Simulation summary

orthorhombic Fe3 Mn1 (Cmmm, #65), (010) facet, 5.9 Å thick film / SevenNet-l3i5 (machine-learned potential) / surface energy γ: 2.20 J/m2